First-principles data

At the PET-OMat-S (machine-learned potential) level, ScZnGaO4 (space group Imma, orthorhombic) shows a minimum optical phonon frequency ω_min at the Γ point (imaginary modes negative) of 103.9 cm-1, an average κL at room temperature of 10.17 W/m-K and an isotropic average of the lattice thermal conductivity tensor at room temperature in the absence of isotopic disorder of 10.26 W/m-K.
At the r²SCAN level, Hf3Si2 (space group P4/mbm, tetragonal) (ε_biax = -2% in the (110) plane) shows a minimum optical phonon frequency ω_min at the Γ point (imaginary modes negative) of 102.4 cm-1.
According to LDA, Zn2Sb (space group P63/mmc) has a minimum optical phonon frequency ω_min at the Γ point (imaginary modes negative) of 35.98 cm-1.
According to PET-OMat-S (machine-learned potential), Cu3GeN (space group Pm-3m, cubic) has a minimum optical phonon frequency ω_min at the Γ point (imaginary modes negative) of -69.24 cm-1.
According to r²SCAN, Li2AuCu3 (space group P4/mmm, tetragonal) (lattice parameters set to Pd2AuCu3 values) has a minimum optical phonon frequency ω_min at the Γ point (imaginary modes negative) of 71.67 cm-1.
According to HSEsol+SOC, purple plague (gold dialuminide) (space group Fm-3m, cubic) has a minimum optical phonon frequency ω_min at the Γ point (imaginary modes negative) of 237.5 cm-1.
At the HSE06+D3(BJ) level, CF5NS2 (space group P-1) (at 4 GPa) shows a minimum optical phonon frequency ω_min at the Γ point (imaginary modes negative) of 55.51 cm-1.
At the r²SCAN level, In2GaPAs2 (space group P3m1, trigonal) shows a minimum optical phonon frequency ω_min at the Γ point (imaginary modes negative) of 47.12 cm-1, an average κL at room temperature of 21.53 W/m-K, a 300 K lattice thermal conductivity (LTC) transverse to the c axis of 22.41 W/m-K, a lattice thermal conductivity parallel to c (300 K) of 19.76 W/m-K and an isotropic average of the lattice thermal conductivity tensor at room temperature in the absence of isotopic disorder of 21.67 W/m-K.
According to PET-MAD-S 1.6+D3(BJ) (machine-learned potential), TiSnPtS6 (space group R3, rhombohedral) (P = 4 GPa) has a minimum optical phonon frequency ω_min at the Γ point (imaginary modes negative) of 67.71 cm-1.
At the GGA-PBEsol level, LaYCo (space group Immm, orthorhombic) (P = 4 GPa) shows a minimum optical phonon frequency ω_min at the Γ point (imaginary modes negative) of 62.06 cm-1.
At the HSE level, Sr2Ca2Bi2S (space group I4/mmm) (-1.5% uniaxial strain along [001]) shows a minimum optical phonon frequency ω_min at the Γ point (imaginary modes negative) of 46.36 cm-1.
According to GGA-PBEsol, BeZn3Te4 (space group P-43m, cubic) (ε_biax = +3% in the (001) plane) has a minimum optical phonon frequency ω_min at the Γ point (imaginary modes negative) of 54.85 cm-1, an average high-frequency dielectric constant of 8.702 and a n_avg (long-wavelength limit, mean over directions) of 2.950.